compound; symmetry; theory; volume per atom [Å³ per atom]
LaAgCdAs2; P3m1; r2SCAN; 24